DFT results

* (101) α-cristobalite SiO2 bearing 4.9 NH2 groups per nm², etch step (*O)3Si(OH) + H2O(g) + H2O(g) → (*O)2Si(OH)2 + *OH + H2O(g) (H2O breaking the Si-O back bond, with a second H2O as the proton's relay), lateral cell size: 1.63 nm²: r2SCAN+rVV10 (remark: the surface is metastable, as it has a lower form) Si-O distance at the transition state (a bond that the reaction forms) 1.79 Å, O-H distance at the transition state (a bond that the reaction forms, shorter of two) 1.11 Å, O-H distance at the transition state (a bond that the reaction forms, longer of two) 1.33 Å, O-H distance at the transition state (a bond that the reaction breaks, shorter of two) 1.13 Å, O-H distance at the transition state (a bond that the reaction breaks, longer of two) 1.33 Å, Si-O distance at the transition state (a bond that the reaction breaks) 1.82 Å
* hydroxylated monoclinic HfO2(-111) with 2.3 terminal OH and 2.3 bridging OH per nm², recoil ejection of Hf from the surface, Hf atom 2.28 Å below the topmost atom, with 6 Hf-O bonds to the surface, recoil along the outward surface normal, 1.31 nm² cell, 0 K: r2SCAN+rVV10 on r2SCAN geometries (remark: not checked against measurements) frozen-atom removal energy (to take neutral Hf far away with every atom frozen) 24.93 eV
* CH3 adsorbed on (0001)-oriented ruthenium after prior adsorption of 1.3 C₅H₅ groups per nm², periodic surface cell of 1.59 square nanometres: optB88-vdW//rev-vdW-DF2 (remark: the same calculation in rev-vdW-DF2 missed its lab check on clean surfaces) adsorption energy (negative if bound) -2.25 eV
* corundum (Al2O3), yttrium on the aluminum site complexed with silicon on the aluminum site, charge 0, spin 1/2, about C3 symmetry, nucleus: O with 2 Al at 1.77 to 1.79 Å and 1 Y at 2.17 Å, 2.35 Å from the atom with the most spin, mean of 3 alike: HSE06 (remark: this charge is never the stable one) principal ¹⁷O hyperfine value (smallest in size) -66.9 MHz, principal ¹⁷O hyperfine value (middle in size) -67.3 MHz, principal ¹⁷O hyperfine value (largest in size) -114 MHz, core-polarization part of the isotropic ¹⁷O hyperfine coupling 11.8 MHz
* wurtzite GaN (space group P63mc), phosphorus on the nitrogen site complexed with manganese on the gallium site, charge 0, spin 2, about C3v symmetry, nucleus: N with 3 Ga at 1.92 to 1.94 Å and 1 Mn at 1.99 Å, 1.99 Å from the atom with the most spin, mean of 3 alike: r2SCAN on HSE06 geometries quadrupole coupling eQVzz/h of ¹⁴N -1.12 MHz, net spin on the atom (in its Voronoi cell) 0.066 electrons
* otherwise H-terminated Si(110), reaction GeCl3* + H* → GeCl2* + HCl(g) (elimination from an adsorbed fragment; the group's Cl leaves with the other site's H) at two bonded surface atoms (Si-GeCl3 and Si-H), computational cell spanning 1.25 nm^2: RPBE//r2SCAN+rVV10 (remark: not checked against measurements; the saddle may be that of another motion) activation barrier 2.05 eV, reverse barrier (from the adsorbed products) 0.33 eV
* complex of NbH4Cl with AlH2Cl formed when NbH3Cl2 and AlH3 exchange ligands in the gas phase, singlet state: PW6B95-D3(BJ)//ωB97X-D3(BJ) (remark: not checked against measurements) enthalpy at 298 K relative to the separated reactants -143.8 kJ/mol
* a-Ga-Zn-O (cation ratio Ga:Zn = 2:1), O atom (bonded to 3 Ga; 3.65 Å from the defect) at interstitial H (charge -1; as H on metal; nearest metals Ga at 1.7 Å, Zn at 1.8 Å, Ga at 2.2 Å, Zn at 3.0 Å and Ga at 3.1 Å): HSE06 on r2SCAN geometries (remark: such values missed their lab check; a learned potential made the glass; usually not the lowest form at this charge; the sign means little, as η is near 1) quadrupole coupling C_Q of ¹⁷O 4.24 MHz